Crystal & System & Theory & Remark & ¹¹⁵In NQCC (C_Q) [MHz] & Quadrupolar asymmetry parameter η_Q \\
\hline
amorphous InGaZnO4 (cooled at 3 K/ps) & In atom (bonded to 4 O and 1 H; to 6 O without the defect; 1.80 Å from the defect) at interstitial H (charge -1; as H on metal; nearest metals Zn at 1.7 Å, In at 1.8 Å, In at 2.8 Å, Ga at 3.3 Å and Zn at 3.5 Å) & DFT (r2SCAN) & such values missed their lab check, which had only other elements; a learned potential made the glass; usually not the lowest form at this charge & 133 & 0.35 \\